First-principles data

CoFe5Mn2 (P3m1) by DFT (r2SCAN) -> bulk modulus 317 GPa
Ge2Hf3SiTi3 (P-62m) by DFT (PBEsol) -> bulk modulus 148 GPa